Q: What does DFT-HSE06 give for CaSc2Au3 (P4/mmm)?
A: The DOS within ~0.2 eV of EF is 0.482 states/eV per atom.

Task: estimate the GW (G0W0@r2SCAN) result for NaLiAu2F8 (C2/m).
Answer: calculated band gap 6.6 eV

Task: estimate the LDA+U result for AgNCO (Cmcm).
Answer: calculated lowest direct bandgap 2.107 eV

Task: estimate the rVV10 result for PbZnSSe (P6_3mc).
Answer: calculated band gap 0.6 eV